At the HSE06 level, F on Te's site in Cd4TeSe3 in Pmm2 shows a trap level E_t − E_v (0/+) of 1.27 eV and a trap depth E_c − E_t (0/+) of 0.01 eV. According to HSE06, the Nb_Zr defect in CsKZrS3 in C2/c, No. 15 has a trap level E_t − E_v (0/+) of 1.64 eV, a trap depth E_c − E_t (0/+) of 1.36 eV, a trap level E_t − E_v (-/0) of 2.64 eV and a trap depth E_c − E_t (-/0) of 0.36 eV. According to HSE06, the V_Nb defect in Nb2Se9 in P-1, No. 2 (site 2i at 0.41 0.4 0.36) (remark: further charges may be stable) has a trap level E_t − E_v (-/0) of 0.75 eV, a trap depth E_c − E_t (-/0) of 0.73 eV, a trap level E_t − E_v (2-/-) of 1.11 eV and a trap depth E_c − E_t (2-/-) of 0.37 eV. According to r²SCAN+rVV10 with HSE06 band edges, the Ho_Zn defect in ZnBeTe2 in Pmn21, No. 31 (remark: further charges may be stable; 4f levels left out) has a trap level E_t − E_v (-/+) of 1.95 eV, a trap depth E_c − E_t (-/+) of 0.68 eV and a trap depth E_c − E_t (2-/-) of 0.16 eV. At the HSE06 level, the H_i defect in MgZnSe2 in P3m1, No. 156 shows a trap level E_t − E_v (-/+) of 1.73 eV and a trap depth E_c − E_t (-/+) of 1.04 eV. According to r²SCAN+rVV10 with HSE06 band edges, the V_Rb defect in Rb2SrThS4 in P2/m, No. 10 (site 1a at 0 0 0) (remark: further charges may be stable) has a trap level E_t − E_v (-/0) of 0.48 eV and a trap depth E_c − E_t (-/0) of 2.73 eV. At the DD-RSH-CAM level, the Al_Si defect in niocalite Ca7NbSi4O17F (site 2a at 0.03 0.43 0.45) shows a trap level E_t − E_v (-/0) of 2.79 eV and a trap depth E_c − E_t (-/0) of 5.08 eV. At the DD-RSH-CAM level, the Y_Sc defect in YScO3 in Ibca, No. 73 (site 8c at 0.46 0 0.25) shows a trap level E_t − E_v (-/0) of 6.27 eV and a trap depth E_c − E_t (-/0) of 0.68 eV. According to HSE06, the Li_Zn defect in Zn2As2O7 in C2/c, No. 15 (site 8f at 0.18 0.31 0.71) (remark: further charges may be stable) has a trap level E_t − E_v (0/+) of 0.37 eV, a trap depth E_c − E_t (0/+) of 3.82 eV, a trap level E_t − E_v (-/0) of 0.70 eV and a trap depth E_c − E_t (-/0) of 3.50 eV. At the DD-RSH-CAM level, Al on Ge's site in Ru2Ge3 in Pbcn (site 8d at 0.17 0.07 0.59) shows a trap level E_t − E_v (-/0) of 0.00 eV and a trap depth E_c − E_t (-/0) of 0.64 eV. According to HSE06, Al on Si's site in TiFeRuSi in F-43m has a trap level E_t − E_v (-/0) of 0.00 eV and a trap depth E_c − E_t (-/0) of 1.37 eV. At the HSE06 level, S_O–F_O in monoclinic HfO2 (remark: F_O–S_O(+5) may not be converged; a level of F_O–S_O may be missing) shows a trap level E_t − E_v (3+/5+) of 1.23 eV and a trap depth E_c − E_t (3+/5+) of 4.46 eV. At the r²SCAN with HSE06 band edges level, the F_O defect in BaGeTeO6 in P-6c2, No. 188 shows a trap level E_t − E_v (0/+) of 3.69 eV, a trap depth E_c − E_t (0/+) of 1.25 eV, a trap level E_t − E_v (-/0) of 3.73 eV and a trap depth E_c − E_t (-/0) of 1.22 eV. According to HSE06, the H_i defect in LiNbO3-type ZnTiO3 in R3c, No. 161 has a trap level E_t − E_v (0/+) of 3.70 eV, a trap depth E_c − E_t (0/+) of 0.87 eV, a trap level E_t − E_v (-/0) of 4.36 eV and a trap depth E_c − E_t (-/0) of 0.21 eV. At the PBE0 level, V_Mg–B_Mg in MgO shows a trap level E_t − E_v (+/2+) of 0.41 eV, a trap level E_t − E_v (0/+) of 0.71 eV and a trap level E_t − E_v (-/0) of 1.02 eV. At the DD-RSH-CAM level, the La_i defect in orthorhombic LaYO3 shows a trap level E_t − E_v (2+/3+) of 4.98 eV, a trap depth E_c − E_t (2+/3+) of 2.65 eV, a trap level E_t − E_v (-/0) of 5.42 eV, a trap depth E_c − E_t (-/0) of 2.22 eV, a trap level E_t − E_v (3-/-) of 6.08 eV and a trap depth E_c − E_t (3-/-) of 1.56 eV.